compound  space group  theory  result
Al₂CaZn₁₀  Fmmm  r2SCAN  C44 71.4 GPa; C55 60.5 GPa; C66 55.2 GPa
AcK₂O₆Pu  P2₁/c  r2SCAN shifted to the HSE06 gap  long-wavelength limit of the optical refractive index n∞ 2.07; electronic dielectric constant 4.28; index of refraction n for 589 nm light 2.17; long-wavelength refractive-index anisotropy 0.002; birefringence (λ = 589 nm) 0.002; Abbe number Vd 13
ZnH₄C₄O₄  C2  HSE06  theoretical band gap 6.9 eV
Ag₃Br₂F₆Hg  C2/m  HSE06  theoretical band gap 1.4 eV
Cr₃VW  Cmcm  r2SCAN  net spin moment 0.0 μB per atom
Au₃Ba₂BiIn₄  P4̄m2  r2SCAN  electron occupation of the 5p subshell per indium atom 2.4; normalized first moment of the occupied In 5p projected density of states about EF -2.71 eV; electron occupation of the 6s subshell per bismuth atom 1.7; normalized first moment of the occupied Bi 6s projected density of states about EF -11.15 eV; electron occupation of the 6p subshell per bismuth atom 3.5; normalized first moment of the occupied Bi 6p projected density of states about EF -3.28 eV
BaNi2Zn  Pmma  r2SCAN  E_form -0.1 eV/atom
anticotunnite Li₂S  -  r2SCAN  electron occupation of the 3p subshell per sulfur atom 5.4; DOS-weighted average of E − E_VBM over occupied S 3p states -1.56 eV
BaPtSb  P6̄m2  r2SCAN+rVV10  barium 5d density of states at the Fermi energy per eV per barium atom 0.36; platinum 5d density of states at the Fermi energy per eV per platinum atom 0.53; antimony 5s density of states at the Fermi energy per eV per antimony atom 0.027; antimony 5p density of states at the Fermi energy per eV per antimony atom 0.78
Ba₂ClHoO₃  P4/nmm  r2SCAN  ab-plane effective electron mass 0.54 m₀; electron effective mass along c 3.5 m₀
Mg₄Si₂Sr  P4₂/mnm  r2SCAN  E_form -0.3 eV/atom
EuHfS₃  Pnma  r2SCAN  electron effective mass along b 0.49 m₀; a-axis electron effective mass 0.66 m₀; electron effective mass along c 0.79 m₀